Simulation summary

| crystal | symmetry | system | theory | result |
|---|---|---|---|---|
| MgHgZn2S4 | I-42m | - | r2SCAN | shear modulus 25 GPa; Young's modulus 66 GPa |
| BiAlTeO6 | P-31c | - | r2SCAN+rVV10 | shear modulus 78 GPa; Young's modulus 202 GPa |
| Th3C2O | Immm | - | r2SCAN with the coupling to phonons | Sommerfeld coefficient γ in r2SCAN 8.86 mJ/(mol K²) |
| RbCr3O8 | C2/m | - | r2SCAN+U | volume 15.6 Å³/atom |
| MgCd2Se2S | Cmc2_1 | - | r2SCAN+rVV10 | volume 26.3 Å³/atom |
| Ba2NbN3 | C2/c | - | TASK | calculated excess of the least direct gap over the band gap in TASK 0.02 eV |
| Ti2Ge | P-62m | - | r2SCAN+rVV10 | shear modulus 83 GPa; Young's modulus 209 GPa |
| CaSnO3 | Pnma | - | HSE06 | calculated least direct gap 4.29 eV |
| Ba2CaWO6 | I4/m | temperature: 300 | HSE06 | lattice thermal conductivity along c at 300 K by the Boltzmann equation in HSE06 1.43 W/(m K) |
| ZnSbO2Cl | P2_1/c | spin polarisation off | r2SCAN+rVV10 | formation energy -1.44 eV/atom |
| Ho6Tl2C | Fm-3m | - | r2SCAN | density 10.31 g/cm³; energy above competing phases 25 meV/atom; states at Fermi level 0.60 per eV per atom |
| NOCl | P2_1/c | - | HSE06 | calculated least direct gap 2.77 eV |